DFT results

HfZr5N6 (P2/m, no. 10) by r2SCAN meta-GGA (remark: doubtful: it includes the strain energy of another functional's geometry) -> formation energy from the elements -1.9 eV atom⁻¹
copper indium oxide (P3m1, no. 156) by DFT (PBEsol) -> formation energy from the elements -0.9 eV atom⁻¹
sodium thioarsenite (R3c, no. 161) by DFT (PBEsol) -> formation energy from the elements -0.8 eV atom⁻¹
CdCaO2 (P-4m2, no. 115) by DFT (PBE) (remark: doubtful: it includes the strain energy of another functional's geometry) -> formation energy from the elements -1.9 eV atom⁻¹
WNiSi (Amm2) by DFT (PBE) -> formation energy from the elements -0.3 eV atom⁻¹
GeSiN2O (Cc, no. 9) by DFT (PBEsol) (remark: doubtful: it includes the strain energy of another functional's geometry) -> formation energy from the elements -1.1 eV atom⁻¹
LiNi2Si (P63/mmc, no. 194) by DFT (PBEsol) -> formation energy from the elements -0.4 eV atom⁻¹
TiMoCSn (Pmm2, no. 25) by DFT (PBEsol) -> formation energy from the elements 0.7 eV atom⁻¹
cobalt metagermanate (C2/c, no. 15), spins ferromagnetic by r2SCAN meta-GGA -> formation energy from the elements -1.6 eV atom⁻¹
CdGe2SnTe5 (P3m1) by DFT-LDA (remark: doubtful: it includes the strain energy of another functional's geometry) -> formation energy from the elements -0.1 eV atom⁻¹
W2V2Se3Te5 (P3m1, no. 156) by rev-vdW-DF2 -> formation energy from the elements -0.3 eV atom⁻¹
Ca2LaSiP (P4mm, no. 99) by SevenNet-0 (machine-learned potential) -> formation energy from the elements -0.3 eV atom⁻¹
PbHfSi3O9 (P-6c2, no. 188) by SCAN (remark: doubtful: it includes the strain energy of another functional's geometry) -> formation energy from the elements -3.0 eV atom⁻¹
CeLaRu4 (F-43m) by PET-OMat-S (machine-learned potential) -> formation energy from the elements -0.2 eV atom⁻¹
In2Ga3TlSb6 (Pmm2, no. 25) by r2SCAN meta-GGA (remark: doubtful: it includes the strain energy of another functional's geometry) -> formation energy from the elements -0.2 eV atom⁻¹
ZrNbSi2 (Pm) by DFT (PBEsol) -> formation energy from the elements -0.8 eV atom⁻¹